First-principles data

1. ordered MgBr$_{0.5}$I$_{1.5}$ (#6): rVV10 lowest zone-center optical phonon frequency (negative if imaginary) 61.20 cm⁻¹
2. MgNi$_{5}$ (#65): PET-OMat-S (machine-learned potential) lowest zone-center optical phonon frequency (negative if imaginary) 162.3 cm⁻¹
3. Cd3ZnTe4 (Pmc21): PET-OMAD-S (machine-learned potential) lowest zone-center optical phonon frequency (negative if imaginary) 22.71 cm⁻¹
4. La$_{3}$BiS$_{2}$ (#164): PET-OMAD-S (machine-learned potential) lowest zone-center optical phonon frequency (negative if imaginary) 68.14 cm⁻¹
5. ordered Hf$_{0.5}$Zr$_{0.5}$Se$_{0.5}$Te$_{1.5}$ (#8): rVV10 lowest zone-center optical phonon frequency (negative if imaginary) 57.94 cm⁻¹
6. AgCo$_{2}$NiF$_{8}$ (#65): DFT (PBEsol) (remark: not the ground state) lowest zone-center optical phonon frequency (negative if imaginary) 44.00 cm⁻¹
7. PtAgCu2 (R-3m): DFT (PBEsol) lowest zone-center optical phonon frequency (negative if imaginary) 36.18 cm⁻¹
8. ordered Ga$_{0.5}$Al$_{1.5}$NP (#8): PET-OMAD-S (machine-learned potential) lowest zone-center optical phonon frequency (negative if imaginary) 95.82 cm⁻¹
9. KNaPdS$_{2}$ (#36): PET-OMat-S (machine-learned potential) lowest zone-center optical phonon frequency (negative if imaginary) 48.28 cm⁻¹
10. AuCoS$_{2}$ (#194): DFT (PBEsol) lowest zone-center optical phonon frequency (negative if imaginary) 42.58 cm⁻¹
11. TiNb$_{2}$Mo$_{3}$ (#35): PET-MAD-S 1.6 (machine-learned potential) lowest zone-center optical phonon frequency (negative if imaginary) 51.08 cm⁻¹
12. Zr$_{4}$CN (#109): PET-OMat-S (machine-learned potential) lowest zone-center optical phonon frequency (negative if imaginary) 56.46 cm⁻¹
13. Ba$_{3}$Cu$_{4}$Sb$_{4}$ (#12): PET-MAD-S 1.6 (machine-learned potential) lowest zone-center optical phonon frequency (negative if imaginary) 12.33 cm⁻¹
14. HfSbTe4 (C2/m): rVV10 lowest zone-center optical phonon frequency (negative if imaginary) 34.18 cm⁻¹
15. Zn$_{3}$S$_{2}$Te (#186): MACE-MPA-0 (machine-learned potential) lowest zone-center optical phonon frequency (negative if imaginary) 25.79 cm⁻¹
16. La$_{3}$PtTe$_{2}$ (#139): PET-OMat-S (machine-learned potential) lowest zone-center optical phonon frequency (negative if imaginary) 42.28 cm⁻¹
17. ScZr$_{2}$Zn$_{6}$ (#191): DFT (PBEsol) lowest zone-center optical phonon frequency (negative if imaginary) 104.4 cm⁻¹
18. YBO$_{2}$Se (#36): DFT (PBEsol) lowest zone-center optical phonon frequency (negative if imaginary) 74.85 cm⁻¹
19. CaMg$_{5}$Y$_{4}$ (#123): PET-OMAD-S (machine-learned potential) lowest zone-center optical phonon frequency (negative if imaginary) 52.40 cm⁻¹
20. YAg8 (I4/mmm): PET-MAD-S 1.6 (machine-learned potential) lowest zone-center optical phonon frequency (negative if imaginary) 64.29 cm⁻¹
21. TaPt$_{2}$Ni (#59): PET-OMat-S (machine-learned potential) lowest zone-center optical phonon frequency (negative if imaginary) 78.38 cm⁻¹
22. SrLaIr2Ge4 (Amm2): PET-OMAD-S (machine-learned potential) lowest zone-center optical phonon frequency (negative if imaginary) 24.81 cm⁻¹
23. BaAuAgGe$_{2}$ (#119): DFT (PBEsol) lowest zone-center optical phonon frequency (negative if imaginary) 33.48 cm⁻¹
24. Pb$_{3}$Sn$_{2}$S$_{2}$Se$_{3}$ (#160): PET-MAD-S 1.6 (machine-learned potential) lowest zone-center optical phonon frequency (negative if imaginary) 21.52 cm⁻¹